First-principles data

Q: What does optB88-vdW give for TiV4Pt5(110) surface (space group P4/mmm, no. 123) (7.6 Å thick layer)?
A: The electronic density of states near the Fermi level (within about 0.2 eV) is 1.296 states/eV per atom.

Q: What does rVV10 give for a slab cut parallel to the (100) plane of SrRhZn (roughly 9 angstroms thick, using the ordered phase's crystallographic axes) (remark: doubtful)?
A: The electronic density of states near the Fermi level (within about 0.2 eV) is 0.429 states/eV per atom.

Task: estimate the PBEsol result for LaPdGa (space group P-62m, no. 189).
Answer: electronic density of states near the Fermi level (within about 0.2 eV) 0.656 states/eV per atom, GH 33.98 GPa, Hill-averaged Young's modulus 90.44 GPa, c11 117.5 GPa, c12 58.80 GPa and c13 77.89 GPa

Q: What does r2SCAN+SOC give for AgInSn3(001) surface (space group C2/m, no. 12) (5.8 Å thick layer) (remark: doubtful)?
A: The electronic density of states near the Fermi level (within about 0.2 eV) is 0.377 states/eV per atom.

Q: What does HSE06 give for PtCuAl(110) surface (space group F-43m, no. 216) (6.1 Å thick layer)?
A: The electronic density of states near the Fermi level (within about 0.2 eV) is 0.251 states/eV per atom.

Task: estimate the HSE03 result for BaPt2Sb2(110) surface (space group C2/m, no. 12) (19.1 Å thick layer).
Answer: electronic density of states near the Fermi level (within about 0.2 eV) 0.429 states/eV per atom

Q: What does r2SCAN give for CaCu2Si(10-10) surface (space group R-3m, no. 166) (3.5 Å thick layer)?
A: The electronic density of states near the Fermi level (within about 0.2 eV) is 0.317 states/eV per atom.

Task: estimate the r2SCAN result for TiTa2NbMo4(11-20) surface (space group R-3m, no. 166) (9.0 Å thick layer).
Answer: electronic density of states near the Fermi level (within about 0.2 eV) 0.912 states/eV per atom